formula, space group, method, reflectivity at 450 nm [%], reflectivity at 550 nm [%], reflectivity at 633 nm [%], reflectivity at 650 nm [%]
TbRhSn, P-62m, r²SCAN, 48, 48, 47, 46
SrIn3, Cmcm, r²SCAN, 69, 66, 65, 65
orthorhombic CoCr2Rh, Pmmm, r²SCAN, 61, 58, 51, 51
tetragonal AgGe3La2Ni4, P-4m2, r²SCAN, 43, 52, 56, 55
Sc4NiIrCu2, R-3m, r²SCAN, 38, 43, 44, 45
orthorhombic B4HfTa2Ti, Pmm2, r²SCAN, 44, 45, 50, 51
orthorhombic AuBaSn2, Cmcm, r²SCAN, 54, 50, 48, 47
tetragonal CuLa2Sb4, P-4m2, r²SCAN+rVV10, 39, 40, 41, 42